Computed values

TiN(111), with a full layer of NH in the places of the next N versus amorphous HfO2 with 6.7 OH per nm², initial uptake of MoO2Cl2 after the inhibitor (dimethylamino)trimethylsilane (100 Pa; a layer with a one-molecule gap in each cell wherever it stays), gas-phase precursor at a pressure of 10 Pa
functional: transition-state theory on r²SCAN+rVV10 (no better than guessing on published processes)
remark: this method missed its lab check on sticking probabilities; first steps on ideal surfaces, not a film's selectivity; one patch of a glass that a learned potential made; the limits are for a further step that takes 1 s or no time; this approach missed its lab check on selectivity
lower limit of log10 of the uptake rate on NH-covered TiN over that on HfO2 (250 °C): -4.4
upper limit of log10 of the uptake rate on NH-covered TiN over that on HfO2 (250 °C): -0.4